First-principles data

| Formula | Space group | Theory | Electron effective mass mn* (density of states) [mₑ] | Effective density of states at the conduction band edge at 300 K [cm^-3] | CB1–CB2 separation within the CBM spin channel [eV] | Hole effective mass [mₑ] | Valence-band density-of-states effective mass [mₑ] | Valence band effective density of states Nv at 300 K [cm^-3] |
|---|---|---|---|---|---|---|---|---|
| AgBiCsF₆ | P1, #1 | r2SCAN meta-GGA | 19 | 2.1e+21 | 3.51 | 40 | 15 | 1.4e+21 |